formula & symmetry & case & method & remark & result \\
\hline
Hf2TiNi4Ge4 & Immm & - & SG4 & - & density of states within about 0.4 eV of the Fermi level 0.449 states/eV per atom \\
NaHg & R-3m & - & LDA & doubtful: it includes the strain energy of another functional's geometry & energy relative to the Cmcm structure 110.7 meV/atom \\
Co5Ga4Al & P4/mmm & +1.5% uniaxial deformation along [110] & HSE06 & - & volume 11 Å³ per atom \\
ZrHf4Co & P4/mmm & +1.2% uniaxial strain along [001] & HSE06 & - & density of states within about 0.2 eV of the Fermi level 0.788 states/eV per atom \\
CaCo2Sn7 & I4/mmm & - & MS-B86bl & - & density of states within about 0.2 eV of the Fermi level 0.409 states/eV per atom \\
CaCuO2 & P2_1/m & at 2 GPa & r2SCAN & - & density of states within about 0.2 eV of the Fermi level 0.229 states/eV per atom \\
Cu2HgSiSTe3 & Cm & - & PBEsol & - & lattice constant a 8.384 Å; lattice constant b 8.431 Å; lattice constant c 6.983 Å; density 6.387 g/cm³; mean distance to the nearest neighbour 2.403 Å; β of the conventional cell 125.7 ° \\
WNi7 & Fm-3m & +0.8% uniaxial deformation along [111] & r2SCAN & doubtful & net moment 0.2 μB per atom \\
LaCeCu2Ge2 & P-6m2 & - & MACE-MPA-0 (machine-learned potential) & - & shear modulus (Hill average) 36.68 GPa; Young's modulus (Hill average) 93.21 GPa; elastic constant C11 138.3 GPa; elastic constant C12 39.17 GPa; elastic constant C13 50.20 GPa; elastic constant C33 75.23 GPa \\
NbMn8Co3 & P3m1 & - & PBEsol & - & elastic constant C13 186.1 GPa; elastic constant C33 409.1 GPa; elastic constant C44 102.0 GPa; largest spin moment on one atom 1.329 μB; Poisson's ratio (Hill average) 0.319; longitudinal speed of sound in a polycrystal 6.835 km/s \\
YSc4GaN6 & P2/m & +3% uniaxial deformation along [100] & PBEsol & - & volume 12 Å³ per atom \\
NbW2Te6 & Cm & - & BEEF-vdW & - & density of states within about 0.2 eV of the Fermi level 0.488 states/eV per atom \\
CsRbRhCl4Br2 & I-4m2 & - & r2SCAN & without LO-TO splitting & top optical phonon 312 cm⁻¹ \\
Au3Mg4 & I4/mmm & (110) plane strained biaxially by +1.2% & PBEsol & - & volume 19 Å³ per atom \\
VAsO5 (vanadium(V) oxide arsenate) & P4/nmm & - & r²SCAN+D3(BJ) & - & energy of formation -1.9 eV per atom \\
C7H8O2Te & P-1 & - & rVV10 & - & calculated smallest direct gap 1.870 eV \\